Calculated properties

When hexagonal SrAgAs (P63/mmc, hexagonal) is calculated with r2SCAN, the ω_max(Γ) without LO-TO splitting is 176 cm^-1, the frequency of the lowest-lying optical mode is 60 cm^-1 and the ν(Sr) for oscillation in unison with its own images is 104.9 cm^-1.
When a (110)-oriented orthorhombic Al2SiO5 surface (Pnnm, orthorhombic) is calculated with r2SCAN, the surface energy per unit area is 0.82 J m-2.
We ran r²SCAN with the coupling to phonons on orthorhombic Ho4GaGe3 (Pmm2, orthorhombic) and found that its r2SCAN electronic specific heat coefficient γ, including any spin-orbit correction is 12.34 mJ/(mol K²).
We ran r2SCAN on Ni3InGe2 (P6/mmm) and found that its shear modulus is 67 GPa and its elastic modulus is 175 GPa.
We ran PBEsol on rhombohedral Sc2N (R-3m, rhombohedral) and found that its magnetic moment is 0.00 μ_B/atom.
When Al4SiC4 (P63mc) is calculated with r²SCAN+rVV10, the shear modulus is 136 GPa and the elastic modulus is 326 GPa.
We ran r2SCAN on Li3VS4 (I-42m) and found that its bulk elastic modulus is 32 GPa.
We ran r2SCAN on Fe2MoAl (Fm-3m) (no spin) and found that its shear modulus is 54.4 GPa and its elastic modulus is 152 GPa.